La2MgIn5 (I4/mmm) by r²SCAN → nearest neighbours (In–In) 3.35 Å, nearest neighbours (La–In) 3.35 Å, nearest neighbours (Mg–In) 3.35 Å
BiMoF6 (R-3) by r²SCAN+U → elastic constant (C11) 25.4 GPa, elastic constant (C12) 0.7 GPa, elastic constant (C13) 18.5 GPa, elastic constant (C33) 50.4 GPa, elastic constant (C44) 29.1 GPa, elastic constant (C14) -12.5 GPa